Simulation summary

1. Ba2AgLiTe2F2 in P-4m2: DFT (PBEsol) lowest photon energy hν with α ≥ 10 μm⁻¹ 2.837 eV, power reflection coefficient at 589 nm 24.17 %, refractive index at 589 nm 2.934, optical constant k at λ = 589 nm 0.039, refractive index at 193 nm 1.230, optical constant k at λ = 193 nm 1.329